When a neutral In vacancy (site 1 of 2) in ScInGaN3 (C2) (36-atom cell) is calculated with AM05, the total magnetic moment per cell is 1.089 μB and the largest local magnetic moment (spin contribution) is 0.133 μB.